Simulation summary

Q: What does r2SCAN+U give for BaYMn2O5 (P4/mmm)?
A: The shear modulus is 75.2 GPa, the Young's modulus is 191 GPa, the Poisson ratio is 0.27, the density is 5.88 g/cm³, the hydrostatic bulk modulus is 129 GPa and the universal anisotropy index is 0.72.

Task: estimate the r2SCAN+rVV10 result for Ba2CaSnS4 (P2/m).
Answer: shear modulus 28.5 GPa, Young's modulus 72.6 GPa, Poisson ratio 0.27, density 4.16 g/cm³, hydrostatic bulk modulus 53.1 GPa and universal anisotropy index 1.1

Task: estimate the r2SCAN meta-GGA result for SrLa8Ir4 (C2/m).
Answer: shear modulus 12.5 GPa, Young's modulus 33.4 GPa, Poisson ratio 0.34, density 7.00 g/cm³, hydrostatic bulk modulus 32.2 GPa and universal anisotropy index 1.3

Q: What does r2SCAN meta-GGA give for HgCr2S4 (Fd-3m)?
A: The shear modulus is 34.0 GPa, the Young's modulus is 90.5 GPa, the Poisson ratio is 0.33, the density is 5.27 g/cm³, the hydrostatic bulk modulus is 88.6 GPa and the universal anisotropy index is 0.62.
When HgCr2S4 (Fd-3m) is measured, the density is 5.32 g/cm³ (spinel).

Q: What does r2SCAN meta-GGA give for Zr3CBi (Cmcm)?
A: The shear modulus is 64.8 GPa, the Young's modulus is 166 GPa, the Poisson ratio is 0.28, the density is 8.42 g/cm³, the hydrostatic bulk modulus is 119 GPa and the universal anisotropy index is 1.4.

Q: What does r2SCAN+rVV10 give for Ta4Pd3Te16 (C2/m)?
A: The shear modulus is 19.2 GPa, the Young's modulus is 49.1 GPa, the Poisson ratio is 0.28, the density is 8.18 g/cm³, the hydrostatic bulk modulus is 31.2 GPa and the universal anisotropy index is 3.1.

Q: What does r2SCAN meta-GGA give for ScHf2N3 (P-3m1)?
A: The shear modulus is 183 GPa, the Young's modulus is 444 GPa, the Poisson ratio is 0.21, the density is 10.7 g/cm³, the hydrostatic bulk modulus is 256 GPa and the universal anisotropy index is 0.08.

Q: What does r2SCAN meta-GGA give for HfTa4Mn5 (P4/mmm)?
A: The shear modulus is 116 GPa, the Young's modulus is 299 GPa, the Poisson ratio is 0.29, the density is 13.6 g/cm³, the hydrostatic bulk modulus is 235 GPa and the universal anisotropy index is 0.54.

Task: estimate the r2SCAN meta-GGA result for Nb4Rh5Zn (P4/mmm).
Answer: shear modulus 80.8 GPa, Young's modulus 217 GPa, Poisson ratio 0.34, density 10.4 g/cm³, hydrostatic bulk modulus 226 GPa and universal anisotropy index 0.55

Q: What does r2SCAN meta-GGA give for MgTa2Ir3 (P4/mmm)?
A: The shear modulus is 92.0 GPa, the Young's modulus is 240 GPa, the Poisson ratio is 0.31, the density is 17 g/cm³, the hydrostatic bulk modulus is 205 GPa and the universal anisotropy index is 0.28.

Q: What does r2SCAN meta-GGA give for NbV3C2As2 (P3m1)?
A: The shear modulus is 128 GPa, the Young's modulus is 320 GPa, the Poisson ratio is 0.25, the density is 7.00 g/cm³, the hydrostatic bulk modulus is 213 GPa and the universal anisotropy index is 0.36.

Q: What does r2SCAN meta-GGA give for Ti5Co6Cu (Immm)?
A: The shear modulus is 86.7 GPa, the Young's modulus is 221 GPa, the Poisson ratio is 0.28, the density is 7.11 g/cm³, the hydrostatic bulk modulus is 165 GPa and the universal anisotropy index is 0.12.

Q: What does r2SCAN meta-GGA give for Sr2Ca6PtAg (Fm-3m)?
A: The shear modulus is 10.5 GPa, the Young's modulus is 27.3 GPa, the Poisson ratio is 0.31, the density is 3.01 g/cm³, the hydrostatic bulk modulus is 23.7 GPa and the universal anisotropy index is 0.02.

Q: What does r2SCAN meta-GGA give for BaRuRhP2 (I-4m2)?
A: The shear modulus is 55.1 GPa, the Young's modulus is 140 GPa, the Poisson ratio is 0.27, the density is 6.72 g/cm³, the hydrostatic bulk modulus is 94.9 GPa and the universal anisotropy index is 1.5.

Q: What does r2SCAN meta-GGA give for Ti2IrPdGa2 (P-6m2)?
A: The shear modulus is 48.0 GPa, the Young's modulus is 131 GPa, the Poisson ratio is 0.36, the density is 9.87 g/cm³, the hydrostatic bulk modulus is 146 GPa and the universal anisotropy index is 1.5.

Q: What does r2SCAN meta-GGA give for La3RhIr (C2/m)?
A: The shear modulus is 17.6 GPa, the Young's modulus is 47.7 GPa, the Poisson ratio is 0.36, the density is 7.88 g/cm³, the hydrostatic bulk modulus is 55.2 GPa and the universal anisotropy index is 0.36.

Task: estimate the r2SCAN meta-GGA result for Fe3Co2 (P4/mmm).
Answer: shear modulus 107 GPa, Young's modulus 271 GPa, Poisson ratio 0.27, density 8.26 g/cm³, hydrostatic bulk modulus 196 GPa and universal anisotropy index 0.45

Q: What does r2SCAN+rVV10 give for C5H8FNO2 (P2_12_12_1)?
A: The shear modulus is 10.7 GPa, the Young's modulus is 28.0 GPa, the Poisson ratio is 0.30, the density is 1.65 g/cm³, the hydrostatic bulk modulus is 22.6 GPa and the universal anisotropy index is 1.9.

Q: What does r2SCAN meta-GGA give for Sc2NiPt9 (P4/mmm)?
A: The shear modulus is 90.1 GPa, the Young's modulus is 238 GPa, the Poisson ratio is 0.32, the density is 17.2 g/cm³, the hydrostatic bulk modulus is 224 GPa and the universal anisotropy index is 0.30.

Task: estimate the r2SCAN meta-GGA result for Ca2La (Cmcm).
Answer: shear modulus 11.5 GPa, Young's modulus 28.9 GPa, Poisson ratio 0.26, density 2.94 g/cm³, hydrostatic bulk modulus 19.7 GPa and universal anisotropy index 0.20

Task: estimate the r2SCAN+rVV10 result for Zr3PTe3 (P21/m).
Answer: shear modulus 42.3 GPa, Young's modulus 103 GPa, Poisson ratio 0.22, density 6.48 g/cm³, hydrostatic bulk modulus 61.5 GPa and universal anisotropy index 0.44

Task: estimate the r2SCAN+rVV10 result for C38H24Co2N6O10 (P-1).
Answer: shear modulus 10.8 GPa, Young's modulus 28.8 GPa, Poisson ratio 0.33, density 1.80 g/cm³, hydrostatic bulk modulus 16.7 GPa and universal anisotropy index 28

Q: What does r2SCAN+U give for FeV2O6 (C2/c)?
A: The shear modulus is 17.7 GPa, the Young's modulus is 48.6 GPa, the Poisson ratio is 0.37, the density is 3.43 g/cm³, the hydrostatic bulk modulus is 61.6 GPa and the universal anisotropy index is 5.4.

Task: estimate the r2SCAN+rVV10 result for ordered Mg0.5Zn0.5Te (P3m1).
Answer: shear modulus 16.9 GPa, Young's modulus 44.9 GPa, Poisson ratio 0.33, density 4.66 g/cm³, hydrostatic bulk modulus 43.8 GPa and universal anisotropy index 0.32